Computed values

Calculations on dissociation of adsorbed SiH2Cl into SiH2* and Cl* on Si-terminated t-WSi2(112) (tetragonal) with harmonic transition-state theory on optB88-vdW//rev-vdW-DF2 (remark: the same calculation in rev-vdW-DF2 missed its lab check on barriers) yield a log10 of the forward rate constant in s⁻¹ (200 °C) of 6.2, a log10 of the forward rate constant in s⁻¹ (300 °C) of 7.2, a log10 of the forward rate constant in s⁻¹ (400 °C) of 8.0 and a log10 of the backward rate constant in s⁻¹ (300 °C, per site at unit coverages) of 3.7.
Calculations on AlH(CH3)I(ads) → Al(CH3)I(ads) + H(ads) on Al3Sc(111) with mixed Al/Sc termination with harmonic transition-state theory on rev-vdW-DF2 (remark: this method missed its lab check on barriers) yield a log10 of the forward rate constant in s⁻¹ (200 °C) of 13.0, a log10 of the forward rate constant in s⁻¹ (300 °C) of 13.0, a log10 of the forward rate constant in s⁻¹ (400 °C) of 13.1, a log10 of the backward rate constant in s⁻¹ (300 °C, per site at unit coverages) of 10.1 and a log10 of the reaction probability per collision from the gas (300 °C) of 0.0.
Calculations on the elementary step CH3CH* + * → CH3* + CH* on tetragonal MoSi2(112) with Si termination with harmonic transition-state theory on optB88-vdW//rev-vdW-DF2 (remark: the same calculation in rev-vdW-DF2 missed its lab check on barriers) yield a log10 of the forward rate constant in s⁻¹ (200 °C) of -5.5, a log10 of the forward rate constant in s⁻¹ (300 °C) of -2.2 and a log10 of the forward rate constant in s⁻¹ (400 °C) of 0.1.
Calculations on the reaction Zn(iPr-amd)* → Zn* + iPr-amd* on Co(0001) (iPr-amd: N,N'-diisopropylacetamidinate) with harmonic transition-state theory on RPBE//rev-vdW-DF2 yield a log10 of the forward rate constant in s⁻¹ (200 °C) of 3.2, a log10 of the forward rate constant in s⁻¹ (300 °C) of 4.7, a log10 of the forward rate constant in s⁻¹ (400 °C) of 5.8 and a log10 of the backward rate constant in s⁻¹ (300 °C, per site at unit coverages) of 3.8.
Calculations on the reaction AlH(CH3)F* → Al(CH3)F* + H* on Al/Rh-terminated RhAl(110) with harmonic transition-state theory on RPBE//rev-vdW-DF2 yield a log10 of the forward rate constant in s⁻¹ (200 °C) of 13.0, a log10 of the forward rate constant in s⁻¹ (300 °C) of 13.1, a log10 of the forward rate constant in s⁻¹ (400 °C) of 13.1, a log10 of the backward rate constant in s⁻¹ (300 °C, per site at unit coverages) of 13.0 and a log10 of the reaction probability per collision from the gas (300 °C) of 0.0.
Calculations on CH3NCN(ads) → CH3N(ads) + CN(ads) on CoSi2(111) with Si termination with harmonic transition-state theory on rev-vdW-DF2 (remark: this method missed its lab check on barriers) yield a log10 of the forward rate constant in s⁻¹ (200 °C) of 3.6, a log10 of the forward rate constant in s⁻¹ (300 °C) of 5.1, a log10 of the forward rate constant in s⁻¹ (400 °C) of 6.2 and a log10 of the backward rate constant in s⁻¹ (300 °C, per site at unit coverages) of 8.3.
With harmonic transition-state theory on r2SCAN+rVV10//rev-vdW-DF2, we obtain for the reaction CHCHCHCHCCH* → CHCHCHCCH* + CH* on Al-terminated θ-CuAl2(001) (remark: the same calculation in rev-vdW-DF2 missed its lab check on barriers; the surface itself rearranges) a log10 of the forward rate constant in s⁻¹ (200 °C) of -0.3, a log10 of the forward rate constant in s⁻¹ (300 °C) of 2.2, a log10 of the forward rate constant in s⁻¹ (400 °C) of 3.9 and a log10 of the backward rate constant in s⁻¹ (300 °C, per site at unit coverages) of 0.7.
Calculations on the dissociation of Al(CH3CH(CH2)CH3)2(Cp)* into Al(CH3CH(CH2)CH3)(Cp)* and CH3CH(CH2)CH3* on Al/Ir-terminated IrAl(110) with harmonic transition-state theory on rev-vdW-DF2 (remark: this method missed its lab check on barriers) yield a log10 of the forward rate constant in s⁻¹ (200 °C) of 8.6, a log10 of the forward rate constant in s⁻¹ (300 °C) of 9.4, a log10 of the forward rate constant in s⁻¹ (400 °C) of 10.0, a log10 of the backward rate constant in s⁻¹ (300 °C, per site at unit coverages) of 5.3 and a log10 of the reaction probability per collision from the gas (300 °C) of 0.0.
Calculations on the reaction dmpd* + O* → CH3C(CH)CHC(CH2)CH3* + OH* on Ru(10-15) (dmpd: 2,4-dimethylpentadienyl) with harmonic transition-state theory on RPBE//rev-vdW-DF2 yield a log10 of the forward rate constant in s⁻¹ (200 °C, per site at unit coverages) of -5.1, a log10 of the forward rate constant in s⁻¹ (300 °C, per site at unit coverages) of -1.9, a log10 of the forward rate constant in s⁻¹ (400 °C, per site at unit coverages) of 0.4 and a log10 of the backward rate constant in s⁻¹ (300 °C, per site at unit coverages) of 5.2.
Calculations on surface decomposition of Ir(CH2CHCH)* to Ir* + CH2CHCH* over Ir(111) with harmonic transition-state theory on r2SCAN+rVV10//rev-vdW-DF2 (remark: the same calculation in rev-vdW-DF2 missed its lab check on barriers; the saddle has no imaginary mode on a rigid slab) yield a log10 of the forward rate constant in s⁻¹ (200 °C) of 3.0, a log10 of the forward rate constant in s⁻¹ (300 °C) of 4.6, a log10 of the forward rate constant in s⁻¹ (400 °C) of 5.7 and a log10 of the backward rate constant in s⁻¹ (300 °C, per site at unit coverages) of 6.1.
With harmonic transition-state theory on RPBE//rev-vdW-DF2, we obtain for the elementary step Ti(NH2)Cl* → TiCl* + NH2* on TiN(100) with mixed N/Ti termination a log10 of the forward rate constant in s⁻¹ (200 °C) of -8.5, a log10 of the forward rate constant in s⁻¹ (300 °C) of -4.7, a log10 of the forward rate constant in s⁻¹ (400 °C) of -2.1 and a log10 of the backward rate constant in s⁻¹ (300 °C, per site at unit coverages) of 9.6.
Calculations on the reaction Mo(acac)* → Mo* + acac* on Mo(110) (acac: acetylacetonate) with harmonic transition-state theory on r2SCAN+rVV10//rev-vdW-DF2 (remark: the same calculation in rev-vdW-DF2 missed its lab check on barriers; the barrier may be far too high, as the path may not begin at the reactant's lowest pose) yield a log10 of the forward rate constant in s⁻¹ (200 °C) of 6.3, a log10 of the forward rate constant in s⁻¹ (300 °C) of 7.4, a log10 of the forward rate constant in s⁻¹ (400 °C) of 8.1 and a log10 of the backward rate constant in s⁻¹ (300 °C, per site at unit coverages) of 5.7.
Calculations on the reaction MeCpH* → (MeCp)* + H* on Rh(111) (MeCpH: 1-methylcyclopentadiene) with harmonic transition-state theory on rev-vdW-DF2 (remark: this method missed its lab check on barriers) yield a log10 of the forward rate constant in s⁻¹ (200 °C) of 10.7, a log10 of the forward rate constant in s⁻¹ (300 °C) of 11.1, a log10 of the forward rate constant in s⁻¹ (400 °C) of 11.5, a log10 of the backward rate constant in s⁻¹ (300 °C, per site at unit coverages) of 5.2 and a log10 of the reaction probability per collision from the gas (300 °C) of 0.0.
With harmonic transition-state theory on RPBE//rev-vdW-DF2, we obtain for the fragmentation of surface-bound SiCl2OCH(CH2N(CH3)2)(CH3) into SiCl2 and 1-dimethylamino-2-propanolate (dmap) adsorbates on NiSi2(111) with silicon termination (dmap: 1-dimethylamino-2-propoxide) a log10 of the forward rate constant in s⁻¹ (200 °C) of 4.9, a log10 of the forward rate constant in s⁻¹ (300 °C) of 6.2, a log10 of the forward rate constant in s⁻¹ (400 °C) of 7.2 and a log10 of the backward rate constant in s⁻¹ (300 °C, per site at unit coverages) of 6.0.
With harmonic transition-state theory on RPBE//rev-vdW-DF2, we obtain for CH3CH(CH2)CH3 group transfer from adsorbed Al(CH3CH(CH2)CH3)F2 to the Al-terminated Al3Ti(110) surface leaving adsorbed AlF2 (remark: an earlier saddle may be higher; no saddle was found on the path) a log10 of the forward rate constant in s⁻¹ (200 °C) of 8.1, a log10 of the forward rate constant in s⁻¹ (300 °C) of 9.2, a log10 of the forward rate constant in s⁻¹ (400 °C) of 9.9, a log10 of the backward rate constant in s⁻¹ (300 °C, per site at unit coverages) of 11.9 and a log10 of the reaction probability per collision from the gas (300 °C) of -0.3.
With harmonic transition-state theory on RPBE//rev-vdW-DF2, we obtain for the dissociation of adsorbed Ta(NH3)Cl2 to adsorbed TaCl2 and NH3 on N-terminated ε-TaN(10-11) (remark: the barrier may be too low, as DFT didn't follow the whole path) a log10 of the forward rate constant in s⁻¹ (200 °C) of 7.5, a log10 of the forward rate constant in s⁻¹ (300 °C) of 8.3, a log10 of the forward rate constant in s⁻¹ (400 °C) of 8.9 and a log10 of the backward rate constant in s⁻¹ (300 °C, per site at unit coverages) of 3.6.
Calculations on the reaction Ni(CH2CHCH2)(Cp)* → Ni(CH2CHCH2)* + (Cp)* on Ni/Si-terminated NiSi(111) precovered with 2.6 Si per nm² (lateral cell area: 1.16 nm²) with harmonic transition-state theory on r2SCAN+rVV10//rev-vdW-DF2 (remark: the same calculation in rev-vdW-DF2 missed its lab check on clean surfaces' barriers; DFT didn't follow the whole path; may be too fast, as any rise to the separated fragments isn't counted) yield a log10 of the forward rate constant in s⁻¹ (200 °C) of 3.3, a log10 of the forward rate constant in s⁻¹ (300 °C) of 5.0, a log10 of the forward rate constant in s⁻¹ (400 °C) of 6.3 and a log10 of the reaction probability per collision from the gas (300 °C) of 0.0.
With harmonic transition-state theory on RPBE//rev-vdW-DF2, we obtain for *CH3N(CH3)CHC(CH2)O + *O → *CH3N(CH2)CHC(CH2)O + *OH on Cu(111) a log10 of the forward rate constant in s⁻¹ (200 °C, per site at unit coverages) of 9.5, a log10 of the forward rate constant in s⁻¹ (300 °C, per site at unit coverages) of 10.2, a log10 of the forward rate constant in s⁻¹ (400 °C, per site at unit coverages) of 10.7 and a log10 of the backward rate constant in s⁻¹ (300 °C, per site at unit coverages) of 11.1.
Calculations on BN* → B* + N* on Al/Ni-terminated NiAl(110) with harmonic transition-state theory on RPBE//rev-vdW-DF2 yield a log10 of the forward rate constant in s⁻¹ (200 °C) of -6.5, a log10 of the forward rate constant in s⁻¹ (300 °C) of -3.0, a log10 of the forward rate constant in s⁻¹ (400 °C) of -0.6 and a log10 of the backward rate constant in s⁻¹ (300 °C, per site at unit coverages) of 4.1.
With harmonic transition-state theory on rev-vdW-DF2, we obtain for WO((CH3)3CN)* → WO* + (CH3)3CN* on the W(110) surface (remark: this method missed its lab check on barriers; an earlier saddle may be higher) a log10 of the forward rate constant in s⁻¹ (200 °C) of 3.0, a log10 of the forward rate constant in s⁻¹ (300 °C) of 4.6, a log10 of the forward rate constant in s⁻¹ (400 °C) of 5.8 and a log10 of the backward rate constant in s⁻¹ (300 °C, per site at unit coverages) of 4.8.
Calculations on the reaction SiH2N(C(CH3)(NCH3))(CH3)* → Me-amd* + SiH2* on Si-terminated MnP-type RhSi(011) (axes b < a < c) (Me-amd: N,N'-dimethylacetamidinate) with harmonic transition-state theory on RPBE//rev-vdW-DF2 yield a log10 of the forward rate constant in s⁻¹ (200 °C) of 5.1, a log10 of the forward rate constant in s⁻¹ (300 °C) of 6.4, a log10 of the forward rate constant in s⁻¹ (400 °C) of 7.3 and a log10 of the backward rate constant in s⁻¹ (300 °C, per site at unit coverages) of 6.9.
With harmonic transition-state theory on rev-vdW-DF2, we obtain for the reaction Ru(acac)2* → Ru(acac)* + acac* on Ru/Si-terminated CsCl-type RuSi(110) (acac: acetylacetonate) (remark: this method missed its lab check on barriers; the surface itself rearranges; DFT didn't follow the whole path) a log10 of the forward rate constant in s⁻¹ (200 °C) of 2.4, a log10 of the forward rate constant in s⁻¹ (300 °C) of 4.2, a log10 of the forward rate constant in s⁻¹ (400 °C) of 5.4 and a log10 of the backward rate constant in s⁻¹ (300 °C, per site at unit coverages) of 6.8.
Calculations on Si* + MoCl5* → SiCl* + MoCl4* on Si-terminated Mo3Si(110) with harmonic transition-state theory on optB88-vdW//rev-vdW-DF2 (remark: the same calculation in rev-vdW-DF2 missed its lab check on barriers; a lower path, on which other bonds change too, may exist) yield a log10 of the forward rate constant in s⁻¹ (200 °C, per site at unit coverages) of 6.0, a log10 of the forward rate constant in s⁻¹ (300 °C, per site at unit coverages) of 7.2, a log10 of the forward rate constant in s⁻¹ (400 °C, per site at unit coverages) of 8.1 and a log10 of the backward rate constant in s⁻¹ (300 °C, per site at unit coverages) of 3.6.
Calculations on the surface reaction SiN(CH3)2* → N(CH3)2* + Si* on the Si-terminated NbSi2(10-12) surface with harmonic transition-state theory on optB88-vdW//rev-vdW-DF2 (remark: the same calculation in rev-vdW-DF2 missed its lab check on barriers; a lower path, on which other bonds change too, may exist) yield a log10 of the forward rate constant in s⁻¹ (200 °C) of 3.6, a log10 of the forward rate constant in s⁻¹ (300 °C) of 5.0, a log10 of the forward rate constant in s⁻¹ (400 °C) of 6.1 and a log10 of the backward rate constant in s⁻¹ (300 °C, per site at unit coverages) of 4.9.